Relaxed structures from a DFT study of W on Ni's site at the 1/2⟨110⟩ edge dislocation in Ni (Fm-3m)

They can include metastable forms and reference structures, such as a clean host or a free molecule. Learned potentials proposed many of the starting structures, and made any amorphous part.

The defect in the dipole's cell (Ni743W, net moment 474 μB), relaxed in RPBE with the first 502 atoms held:
744
Lattice="39.1815 0 0 0.065 24.6281 2.177 0 0 8.7077" pbc="T T T"
Ni 13.014 1.258 0.639
Ni 28.683 6.847 0.636
Ni 23.668 6.92 0.636
Ni 26.174 6.865 0.636
Ni 31.193 6.863 0.636
Ni 33.701 6.915 0.635
Ni 21.172 7.009 0.636
Ni 36.202 7.001 0.634
Ni 18.698 7.128 0.649
Ni 38.684 7.111 0.64
Ni 26.06 0.731 0.725
Ni 28.665 0.705 0.728
Ni 31.269 0.728 0.726
Ni 23.46 0.802 0.715
Ni 33.866 0.796 0.716
Ni 20.858 0.911 0.698
Ni 36.464 0.9 0.699
Ni 18.248 1.038 0.679
Ni 39.068 1.021 0.682
Ni 15.633 1.165 0.658
Ni 1.95 7.242 0.672
Ni 16.267 7.271 0.694
Ni 4.35 7.377 0.751
Ni 13.881 7.39 0.792
Ni 6.726 7.414 0.866
Ni 9.112 7.386 0.933
Ni 11.504 7.396 0.901
Ni 17.029 3.124 1.344
Ni 3.725 3.226 1.322
Ni 14.4 3.247 1.309
Ni 6.372 3.305 1.284
Ni 9.052 3.316 1.261
Ni 11.738 3.307 1.273
Ni 25.069 15.135 1.347
Ni 24.807 2.797 1.403
Ni 27.382 2.752 1.409
Ni 29.956 2.751 1.409
Ni 32.53 2.794 1.404
Ni 22.227 2.881 1.39
Ni 35.106 2.874 1.392
Ni 19.637 2.994 1.37
Ni 37.691 2.981 1.375
Ni 1.107 3.103 1.352
Ni 24.971 8.947 1.364
Ni 27.45 8.913 1.356
Ni 29.931 8.911 1.356
Ni 32.411 8.943 1.363
Ni 22.498 9.021 1.375
Ni 34.887 9.013 1.372
Ni 20.04 9.131 1.393
Ni 37.35 9.117 1.386
Ni 0.614 9.246 1.412
Ni 17.6 9.268 1.424
Ni 32.336 15.127 1.351
Ni 22.64 15.215 1.405
Ni 34.765 15.207 1.408
Ni 20.211 15.354 1.45
Ni 15.171 9.404 1.471
Ni 12.743 9.474 1.529
Ni 17.768 15.489 1.479
Ni 7.706 5.32 1.839
Ni 10.4 5.315 1.826
Ni 4.979 5.29 1.928
Ni 13.115 5.297 1.888
Ni 28.704 17.22 1.934
Ni 18.449 5.08 2.047
Ni 2.304 5.186 2.016
Ni 15.824 5.208 1.991
Ni 26.314 17.205 1.98
Ni 31.092 17.194 1.988
Ni 26.131 4.813 2.101
Ni 28.675 4.793 2.104
Ni 31.219 4.811 2.102
Ni 23.583 4.872 2.093
Ni 33.765 4.868 2.095
Ni 21.026 4.964 2.076
Ni 36.318 4.956 2.081
Ni 38.884 5.065 2.058
Ni 23.775 11.042 2.103
Ni 26.235 10.99 2.083
Ni 28.695 10.974 2.074
Ni 31.156 10.986 2.083
Ni 33.618 11.035 2.101
Ni 21.322 11.14 2.126
Ni 36.073 11.129 2.122
Ni 23.938 17.223 2.092
Ni 33.468 17.216 2.102
Ni 18.88 11.273 2.152
Ni 16.441 11.41 2.183
Ni 21.547 17.353 2.184
Ni 19.109 17.493 2.223
Ni 27.405 23.308 2.239
Ni 30.05 23.306 2.238
Ni 24.772 23.355 2.228
Ni 32.679 23.351 2.227
Ni 35.293 23.446 2.207
Ni 22.154 23.455 2.208
Ni 19.539 23.582 2.188
Ni 16.931 23.709 2.169
Ni 16.941 1.103 2.846
Ni 14.324 1.217 2.825
Ni 29.938 6.85 2.813
Ni 24.92 6.888 2.813
Ni 27.428 6.852 2.813
Ni 32.447 6.885 2.813
Ni 22.418 6.961 2.812
Ni 34.953 6.954 2.812
Ni 19.931 7.065 2.817
Ni 37.446 7.053 2.812
Ni 0.732 7.174 2.829
Ni 17.476 7.196 2.843
Ni 27.479 13.049 2.788
Ni 29.92 13.046 2.789
Ni 25.035 13.074 2.814
Ni 32.365 13.067 2.815
Ni 34.812 13.142 2.85
Ni 22.589 13.151 2.85
Ni 27.362 0.712 2.904
Ni 29.968 0.711 2.905
Ni 24.76 0.761 2.898
Ni 32.568 0.757 2.899
Ni 35.164 0.845 2.885
Ni 22.16 0.853 2.884
Ni 19.554 0.973 2.865
Ni 37.765 0.959 2.868
Ni 3.156 7.313 2.882
Ni 15.07 7.342 2.914
Ni 20.15 13.279 2.883
Ni 17.709 13.417 2.911
Ni 5.539 7.412 2.986
Ni 12.693 7.405 3.028
Ni 20.642 19.477 3.014
Ni 18.051 19.599 2.978
Ni 7.917 7.398 3.088
Ni 10.31 7.385 3.107
Ni 34.149 19.347 3.078
Ni 23.295 19.355 3.089
Ni 26.022 19.294 3.191
Ni 28.723 19.287 3.222
Ni 31.426 19.287 3.182
Ni 7.709 3.316 3.446
Ni 10.396 3.313 3.439
Ni 38.988 3.041 3.541
Ni 18.335 3.058 3.535
Ni 2.413 3.166 3.515
Ni 15.718 3.189 3.505
Ni 5.044 3.275 3.48
Ni 13.074 3.287 3.467
Ni 26.21 8.926 3.536
Ni 28.69 8.908 3.532
Ni 31.171 8.923 3.536
Ni 23.733 8.979 3.546
Ni 33.65 8.973 3.544
Ni 26.282 15.124 3.499
Ni 28.702 15.123 3.478
Ni 31.123 15.117 3.502
Ni 28.669 2.746 3.586
Ni 23.518 2.835 3.574
Ni 26.095 2.769 3.584
Ni 31.243 2.767 3.585
Ni 33.817 2.83 3.576
Ni 20.934 2.935 3.558
Ni 36.397 2.925 3.561
Ni 21.267 9.072 3.56
Ni 36.121 9.061 3.555
Ni 18.818 9.197 3.583
Ni 38.576 9.179 3.574
Ni 16.385 9.34 3.623
Ni 23.854 15.164 3.553
Ni 33.551 15.156 3.557
Ni 21.427 15.282 3.606
Ni 35.98 15.273 3.609
Ni 18.992 15.424 3.644
Ni 13.957 9.45 3.677
Ni 16.54 15.546 3.665
Ni 32.739 21.32 3.747
Ni 22.068 21.431 3.714
Ni 35.373 21.423 3.711
Ni 19.453 21.563 3.685
Ni 16.857 21.684 3.663
Ni 24.708 21.325 3.751
Ni 27.382 21.292 3.781
Ni 30.07 21.288 3.779
Ni 9.055 5.318 4.001
Ni 11.751 5.312 4.023
Ni 6.346 5.315 4.052
Ni 14.48 5.262 4.12
Ni 27.507 17.217 4.121
Ni 29.9 17.211 4.126
Ni 19.742 5.019 4.241
Ni 37.598 5.008 4.248
Ni 0.997 5.125 4.218
Ni 17.145 5.144 4.201
Ni 3.63 5.245 4.156
Ni 25.125 17.199 4.21
Ni 32.28 17.189 4.22
Ni 24.858 4.838 4.275
Ni 27.404 4.798 4.28
Ni 29.947 4.797 4.28
Ni 32.491 4.835 4.277
Ni 22.306 4.915 4.263
Ni 35.04 4.909 4.266
Ni 25.005 11.011 4.269
Ni 27.465 10.979 4.253
Ni 29.926 10.977 4.254
Ni 32.387 11.005 4.269
Ni 22.548 11.086 4.291
Ni 34.847 11.077 4.288
Ni 20.1 11.204 4.315
Ni 37.297 11.19 4.31
Ni 17.661 11.343 4.344
Ni 22.747 17.28 4.322
Ni 34.66 17.274 4.329
Ni 15.63 23.765 4.337
Ni 15.22 11.467 4.377
Ni 20.335 17.426 4.386
Ni 17.874 17.554 4.407
Ni 26.086 23.325 4.412
Ni 28.728 23.302 4.417
Ni 31.367 23.322 4.411
Ni 23.463 23.399 4.395
Ni 33.986 23.393 4.394
Ni 20.846 23.517 4.375
Ni 36.598 23.506 4.375
Ni 18.234 23.647 4.355
Ni 18.248 1.038 5.032
Ni 39.068 1.021 5.036
Ni 15.633 1.165 5.012
Ni 13.014 1.258 4.993
Ni 28.683 6.847 4.99
Ni 23.668 6.92 4.989
Ni 26.174 6.865 4.99
Ni 31.193 6.863 4.99
Ni 33.701 6.915 4.989
Ni 21.172 7.009 4.99
Ni 36.202 7.001 4.988
Ni 18.698 7.128 5.003
Ni 38.684 7.111 4.994
Ni 1.95 7.242 5.026
Ni 16.267 7.271 5.048
Ni 28.699 13.046 4.962
Ni 23.811 13.104 5.009
Ni 26.257 13.056 4.975
Ni 31.142 13.051 4.976
Ni 33.589 13.097 5.01
Ni 21.369 13.211 5.044
Ni 36.033 13.2 5.043
Ni 26.06 0.731 5.079
Ni 28.665 0.706 5.082
Ni 31.269 0.728 5.08
Ni 23.46 0.802 5.069
Ni 33.866 0.796 5.069
Ni 20.858 0.911 5.052
Ni 36.464 0.9 5.053
Ni 4.35 7.376 5.105
Ni 13.881 7.39 5.146
Ni 18.93 13.349 5.075
Ni 16.486 13.479 5.1
Ni 16.768 19.653 5.144
Ni 6.726 7.414 5.22
Ni 21.957 19.413 5.221
Ni 35.48 19.403 5.214
Ni 19.341 19.54 5.171
Ni 9.112 7.386 5.287
Ni 11.504 7.395 5.255
Ni 24.656 19.314 5.321
Ni 32.793 19.306 5.309
Ni 27.377 19.29 5.393
Ni 30.069 19.285 5.389
Ni 6.372 3.305 5.638
Ni 9.051 3.316 5.615
Ni 11.738 3.307 5.626
Ni 22.227 2.881 5.744
Ni 35.106 2.874 5.746
Ni 19.637 2.994 5.724
Ni 37.691 2.981 5.728
Ni 1.107 3.103 5.706
Ni 17.029 3.124 5.698
Ni 3.725 3.226 5.675
Ni 14.4 3.247 5.663
Ni 24.971 8.947 5.717
Ni 27.45 8.913 5.71
Ni 29.931 8.911 5.71
Ni 32.411 8.943 5.716
Ni 22.498 9.021 5.729
Ni 34.887 9.013 5.726
Ni 20.04 9.131 5.746
Ni 37.35 9.117 5.739
Ni 25.069 15.135 5.701
Ni 27.492 15.124 5.66
Ni 29.911 15.119 5.662
Ni 32.336 15.127 5.705
Ni 24.807 2.797 5.757
Ni 27.382 2.752 5.762
Ni 29.956 2.751 5.763
Ni 32.53 2.794 5.758
Ni 0.614 9.246 5.765
Ni 17.6 9.268 5.778
Ni 15.171 9.404 5.825
Ni 22.64 15.215 5.758
Ni 34.765 15.207 5.761
Ni 20.211 15.354 5.804
Ni 17.768 15.489 5.833
Ni 18.153 21.625 5.85
Ni 12.743 9.474 5.883
Ni 26.041 21.301 5.946
Ni 31.409 21.295 5.943
Ni 23.384 21.371 5.908
Ni 34.06 21.365 5.905
Ni 20.758 21.497 5.875
Ni 28.726 21.289 5.962
Ni 7.706 5.32 6.193
Ni 10.4 5.315 6.18
Ni 13.115 5.297 6.241
Ni 15.824 5.208 6.345
Ni 4.98 5.29 6.282
Ni 26.314 17.205 6.333
Ni 28.704 17.22 6.288
Ni 31.092 17.194 6.342
Ni 23.583 4.872 6.447
Ni 33.765 4.868 6.449
Ni 21.026 4.964 6.43
Ni 36.318 4.956 6.435
Ni 18.449 5.08 6.401
Ni 38.884 5.065 6.412
Ni 2.304 5.186 6.37
Ni 26.235 10.99 6.437
Ni 28.695 10.974 6.428
Ni 31.156 10.986 6.437
Ni 23.938 17.223 6.446
Ni 26.131 4.813 6.455
Ni 28.675 4.793 6.458
Ni 31.219 4.811 6.456
Ni 23.775 11.042 6.457
Ni 33.618 11.035 6.455
Ni 21.322 11.14 6.479
Ni 36.073 11.129 6.476
Ni 18.88 11.273 6.506
Ni 16.441 11.41 6.537
Ni 33.468 17.216 6.456
Ni 21.547 17.353 6.537
Ni 19.539 23.582 6.542
Ni 16.931 23.709 6.523
Ni 19.109 17.493 6.577
Ni 27.405 23.308 6.593
Ni 30.05 23.306 6.592
Ni 24.772 23.355 6.582
Ni 32.679 23.351 6.581
Ni 35.293 23.446 6.561
Ni 22.154 23.455 6.562
Ni 27.479 13.049 7.142
Ni 29.92 13.046 7.142
Ni 35.164 0.845 7.239
Ni 22.16 0.853 7.238
Ni 19.554 0.973 7.219
Ni 37.765 0.959 7.222
Ni 16.941 1.103 7.2
Ni 14.324 1.217 7.179
Ni 29.938 6.85 7.167
Ni 24.92 6.888 7.167
Ni 27.428 6.852 7.167
Ni 32.447 6.885 7.167
Ni 22.418 6.961 7.166
Ni 34.953 6.954 7.166
Ni 19.931 7.065 7.171
Ni 37.446 7.053 7.167
Ni 0.732 7.174 7.183
Ni 17.476 7.196 7.197
Ni 3.156 7.313 7.236
Ni 25.035 13.074 7.168
Ni 32.365 13.067 7.169
Ni 34.812 13.142 7.204
Ni 22.589 13.151 7.204
Ni 20.15 13.279 7.237
Ni 27.362 0.712 7.258
Ni 29.968 0.711 7.259
Ni 24.76 0.761 7.252
Ni 32.568 0.757 7.253
Ni 15.07 7.342 7.268
Ni 5.539 7.412 7.34
Ni 17.709 13.417 7.265
Ni 18.051 19.599 7.332
Ni 7.917 7.398 7.442
Ni 12.694 7.405 7.382
Ni 34.149 19.347 7.432
Ni 23.294 19.354 7.442
Ni 20.642 19.477 7.368
Ni 10.31 7.385 7.461
Ni 26.022 19.294 7.545
Ni 31.426 19.287 7.536
Ni 28.723 19.288 7.576
Ni 5.044 3.275 7.834
Ni 7.709 3.316 7.8
Ni 10.396 3.314 7.793
Ni 13.074 3.287 7.821
Ni 28.702 15.123 7.833
Ni 28.669 2.746 7.94
Ni 23.518 2.835 7.928
Ni 26.095 2.769 7.938
Ni 31.243 2.767 7.939
Ni 33.817 2.83 7.93
Ni 20.934 2.935 7.912
Ni 36.397 2.925 7.915
Ni 38.988 3.041 7.895
Ni 18.335 3.058 7.889
Ni 2.413 3.167 7.869
Ni 15.718 3.19 7.859
Ni 26.21 8.926 7.89
Ni 28.69 8.908 7.886
Ni 31.171 8.923 7.89
Ni 23.733 8.979 7.9
Ni 33.65 8.973 7.898
Ni 21.267 9.072 7.914
Ni 36.121 9.061 7.909
Ni 18.818 9.197 7.937
Ni 38.576 9.179 7.928
Ni 26.282 15.124 7.853
Ni 31.123 15.117 7.856
Ni 23.854 15.164 7.907
Ni 33.551 15.156 7.911
Ni 16.385 9.34 7.977
Ni 13.957 9.45 8.031
Ni 21.427 15.282 7.961
Ni 35.98 15.273 7.963
Ni 18.992 15.424 7.998
Ni 16.54 15.546 8.019
Ni 19.453 21.563 8.038
Ni 16.857 21.684 8.016
Ni 24.707 21.325 8.105
Ni 27.382 21.292 8.135
Ni 30.069 21.288 8.133
Ni 32.739 21.32 8.101
Ni 22.068 21.431 8.067
Ni 35.373 21.423 8.065
Ni 6.346 5.315 8.406
Ni 9.054 5.318 8.355
Ni 11.751 5.312 8.377
Ni 3.63 5.245 8.51
Ni 14.48 5.262 8.474
Ni 27.507 17.217 8.475
Ni 29.901 17.211 8.48
Ni 24.858 4.838 8.629
Ni 27.404 4.798 8.634
Ni 29.947 4.797 8.635
Ni 32.491 4.835 8.631
Ni 22.306 4.915 8.617
Ni 35.04 4.909 8.62
Ni 19.742 5.019 8.595
Ni 37.598 5.008 8.602
Ni 0.997 5.125 8.572
Ni 17.145 5.144 8.556
Ni 25.005 11.011 8.623
Ni 27.465 10.979 8.608
Ni 29.926 10.976 8.608
Ni 32.387 11.005 8.623
Ni 22.548 11.086 8.645
Ni 34.847 11.077 8.642
Ni 25.125 17.2 8.564
Ni 32.28 17.189 8.575
Ni 20.1 11.204 8.669
Ni 37.297 11.19 8.664
Ni 17.661 11.343 8.698
Ni 15.22 11.467 8.731
Ni 22.747 17.28 8.676
Ni 34.66 17.274 8.683
Ni 20.335 17.426 8.74
Ni 23.463 23.399 8.749
Ni 33.986 23.393 8.749
Ni 20.846 23.517 8.729
Ni 36.598 23.506 8.729
Ni 18.234 23.647 8.709
Ni 15.63 23.765 8.691
Ni 17.874 17.554 8.761
Ni 26.086 23.325 8.766
Ni 28.728 23.303 8.771
Ni 31.367 23.322 8.765
Ni 28.699 13.046 9.315
Ni 26.258 13.056 9.329
Ni 31.142 13.051 9.331
Ni 23.811 13.104 9.363
Ni 33.589 13.097 9.364
Ni 21.369 13.211 9.398
Ni 36.033 13.2 9.397
Ni 18.93 13.349 9.429
Ni 16.486 13.479 9.454
Ni 19.341 19.54 9.525
Ni 16.768 19.653 9.498
Ni 21.957 19.413 9.576
Ni 35.48 19.403 9.569
Ni 24.656 19.314 9.675
Ni 27.377 19.289 9.747
Ni 30.069 19.285 9.744
Ni 32.793 19.306 9.663
Ni 27.492 15.124 10.014
Ni 29.911 15.119 10.016
Ni 20.758 21.497 10.229
Ni 18.153 21.625 10.204
Ni 26.041 21.301 10.3
Ni 28.726 21.289 10.316
Ni 31.409 21.295 10.297
Ni 23.384 21.371 10.262
Ni 34.06 21.365 10.259
Ni 5.108 1.247 0.642
Ni 7.735 1.298 0.629
Ni 10.38 1.301 0.628
Ni 2.494 1.146 0.662
Ni 3.046 9.38 1.455
Ni 5.475 9.47 1.511
Ni 37.193 15.341 1.451
Ni 0.453 15.471 1.479
Ni 2.911 15.575 1.494
Ni 5.383 15.639 1.502
Ni 15.31 15.594 1.494
Ni 7.884 15.675 1.509
Ni 10.364 15.689 1.512
Ni 12.839 15.662 1.504
Ni 7.901 9.484 1.559
Ni 10.321 9.478 1.566
Ni 38.518 11.255 2.146
Ni 6.521 23.876 2.14
Ni 9.125 23.904 2.138
Ni 11.729 23.881 2.142
Ni 1.776 11.388 2.175
Ni 4.219 11.494 2.21
Ni 6.668 11.546 2.245
Ni 13.998 11.509 2.218
Ni 35.86 17.345 2.189
Ni 38.293 17.478 2.226
Ni 1.575 17.591 2.234
Ni 16.634 17.608 2.233
Ni 4.079 17.682 2.233
W 6.609 17.739 2.234
Ni 11.654 17.744 2.233
Ni 14.145 17.693 2.233
Ni 9.14 17.76 2.233
Ni 37.901 23.569 2.189
Ni 1.324 23.691 2.171
Ni 3.922 23.802 2.152
Ni 14.33 23.814 2.152
Ni 9.112 11.555 2.263
Ni 11.552 11.55 2.251
Ni 3.801 1.201 2.83
Ni 6.419 1.279 2.812
Ni 9.056 1.304 2.805
Ni 11.7 1.286 2.81
Ni 1.188 1.084 2.85
Ni 37.252 13.265 2.881
Ni 0.511 13.399 2.908
Ni 2.961 13.515 2.931
Ni 15.261 13.53 2.934
Ni 5.292 19.782 2.948
Ni 7.861 19.824 2.945
Ni 10.403 19.814 2.943
Ni 12.944 19.775 2.948
Ni 5.419 13.584 2.954
Ni 7.882 13.617 2.971
Ni 10.342 13.627 2.97
Ni 12.803 13.599 2.955
Ni 36.788 19.465 3.011
Ni 0.189 19.584 2.978
Ni 2.745 19.689 2.958
Ni 15.492 19.702 2.959
Ni 1.831 9.315 3.608
Ni 38.414 15.409 3.644
Ni 6.55 21.844 3.635
Ni 11.702 21.844 3.639
Ni 14.276 21.781 3.647
Ni 9.14 21.881 3.64
Ni 4.26 9.436 3.659
Ni 6.689 9.485 3.716
Ni 9.111 9.481 3.745
Ni 11.531 9.481 3.729
Ni 1.683 15.53 3.664
Ni 4.149 15.618 3.681
Ni 14.074 15.634 3.677
Ni 6.633 15.663 3.699
Ni 9.12 15.693 3.695
Ni 11.598 15.683 3.686
Ni 37.981 21.549 3.684
Ni 1.39 21.669 3.664
Ni 3.958 21.786 3.652
Ni 0.557 11.322 4.337
Ni 2.617 23.755 4.341
Ni 5.22 23.844 4.321
Ni 7.822 23.896 4.314
Ni 10.433 23.904 4.319
Ni 13.032 23.853 4.323
Ni 2.997 11.449 4.369
Ni 5.443 11.528 4.405
Ni 12.775 11.536 4.413
Ni 7.89 11.554 4.434
Ni 10.331 11.557 4.437
Ni 37.074 17.414 4.39
Ni 0.351 17.538 4.409
Ni 2.836 17.641 4.409
Ni 5.342 17.715 4.423
Ni 12.889 17.723 4.41
Ni 15.388 17.655 4.411
Ni 7.875 17.754 4.423
Ni 10.387 17.758 4.407
Ni 39.202 23.631 4.357
Ni 2.495 1.144 5.017
Ni 5.108 1.246 4.996
Ni 7.735 1.298 4.983
Ni 10.379 1.299 4.983
Ni 38.472 13.333 5.072
Ni 1.735 13.461 5.097
Ni 4.19 13.56 5.12
Ni 9.111 13.63 5.15
Ni 11.573 13.618 5.141
Ni 14.032 13.571 5.122
Ni 1.471 19.638 5.144
Ni 4.021 19.732 5.128
Ni 14.215 19.742 5.129
Ni 6.578 19.795 5.12
Ni 9.131 19.817 5.119
Ni 11.671 19.798 5.122
Ni 6.651 13.595 5.154
Ni 38.086 19.526 5.169
Ni 3.046 9.381 5.808
Ni 37.194 15.342 5.805
Ni 0.455 15.472 5.833
Ni 2.916 15.581 5.848
Ni 15.309 15.595 5.849
Ni 2.681 21.721 5.833
Ni 15.565 21.736 5.831
Ni 5.26 21.806 5.811
Ni 12.988 21.817 5.819
Ni 7.839 21.854 5.806
Ni 10.415 21.858 5.815
Ni 5.475 9.47 5.865
Ni 7.902 9.484 5.912
Ni 10.321 9.48 5.919
Ni 5.391 15.653 5.868
Ni 7.876 15.69 5.875
Ni 10.358 15.694 5.866
Ni 12.837 15.663 5.859
Ni 36.679 21.486 5.874
Ni 0.097 21.61 5.851
Ni 38.517 11.255 6.499
Ni 1.775 11.388 6.528
Ni 35.86 17.345 6.543
Ni 37.901 23.569 6.543
Ni 1.322 23.691 6.526
Ni 3.923 23.798 6.506
Ni 14.331 23.814 6.506
Ni 6.521 23.877 6.489
Ni 9.124 23.9 6.492
Ni 11.731 23.881 6.498
Ni 4.22 11.497 6.563
Ni 6.668 11.543 6.603
Ni 11.553 11.55 6.604
Ni 13.998 11.509 6.572
Ni 9.111 11.558 6.616
Ni 38.299 17.478 6.579
Ni 1.593 17.591 6.588
Ni 16.634 17.608 6.587
Ni 4.075 17.68 6.587
Ni 6.608 17.737 6.586
Ni 11.636 17.744 6.587
Ni 14.138 17.693 6.587
Ni 9.145 17.758 6.587
Ni 1.19 1.083 7.203
Ni 3.8 1.2 7.183
Ni 6.419 1.279 7.165
Ni 9.056 1.304 7.158
Ni 11.699 1.285 7.163
Ni 37.252 13.265 7.235
Ni 0.51 13.398 7.262
Ni 2.958 13.514 7.284
Ni 15.261 13.53 7.288
Ni 5.418 13.59 7.311
Ni 7.883 13.623 7.327
Ni 10.345 13.626 7.323
Ni 12.804 13.599 7.309
Ni 0.192 19.583 7.331
Ni 2.751 19.685 7.312
Ni 15.49 19.701 7.312
Ni 5.302 19.764 7.29
Ni 7.853 19.807 7.286
Ni 10.397 19.809 7.297
Ni 12.941 19.774 7.301
Ni 36.79 19.465 7.364
Ni 1.831 9.314 7.962
Ni 4.26 9.435 8.012
Ni 38.413 15.409 7.998
Ni 1.682 15.529 8.018
Ni 4.147 15.618 8.031
Ni 14.075 15.633 8.031
Ni 6.633 15.672 8.039
Ni 9.122 15.692 8.044
Ni 11.6 15.682 8.04
Ni 37.982 21.549 8.038
Ni 1.393 21.667 8.018
Ni 3.976 21.766 7.998
Ni 11.699 21.841 7.993
Ni 14.275 21.78 8.001
Ni 6.55 21.851 7.973
Ni 9.123 21.86 7.987
Ni 6.689 9.484 8.069
Ni 9.111 9.479 8.098
Ni 11.531 9.48 8.083
Ni 0.555 11.321 8.69
Ni 2.994 11.442 8.72
Ni 37.074 17.414 8.742
Ni 5.344 17.713 8.75
Ni 7.874 17.752 8.75
Ni 39.205 23.631 8.711
Ni 2.625 23.747 8.692
Ni 5.221 23.843 8.675
Ni 7.822 23.894 8.668
Ni 10.427 23.896 8.67
Ni 13.03 23.853 8.677
Ni 5.443 11.526 8.759
Ni 10.335 11.549 8.789
Ni 12.776 11.535 8.766
Ni 7.891 11.552 8.788
Ni 0.351 17.537 8.762
Ni 2.836 17.637 8.767
Ni 12.889 17.722 8.763
Ni 15.388 17.654 8.763
Ni 10.386 17.753 8.766
Ni 38.471 13.332 9.426
Ni 1.732 13.458 9.45
Ni 4.179 13.539 9.468
Ni 6.65 13.605 9.494
Ni 9.122 13.608 9.498
Ni 11.575 13.615 9.494
Ni 14.033 13.57 9.476
Ni 38.086 19.525 9.522
Ni 1.473 19.636 9.498
Ni 4.024 19.732 9.477
Ni 14.215 19.742 9.483
Ni 6.577 19.804 9.462
Ni 9.129 19.817 9.467
Ni 11.669 19.796 9.476
Ni 36.68 21.485 10.227
Ni 0.098 21.61 10.204
Ni 2.685 21.72 10.185
Ni 15.565 21.736 10.185
Ni 5.261 21.813 10.169
Ni 12.987 21.816 10.173
Ni 7.838 21.861 10.163
Ni 10.411 21.857 10.167
